1. IrAl2 (Pnma, No. 62): r²SCAN (remark: with spin-orbit coupling) energy above competing phases 41 meV/atom
2. Ni4Ir2In2C (P4/mmm, No. 123): r²SCAN (remark: with spin-orbit coupling) energy above competing phases 39 meV/atom